Computed values

Ta2MoO6 in P42/mnm | r2SCAN+U | total magnetic moment per atom 0.00 μ_B/atom
TiNb2Ir5 in Pbam | r²SCAN | electric field gradient Vzz at Ti 1.68 ×10²¹ V/m² | (Vxx − Vyy)/Vzz at the Ti site 0.97 | magnitude of CQ(Ti) 10.0 MHz | highest nuclear quadrupole resonance frequency of titanium 1.93 MHz | electric field gradient Vzz at Nb -1.66 ×10²¹ V/m² | (Vxx − Vyy)/Vzz at the Nb site 0.63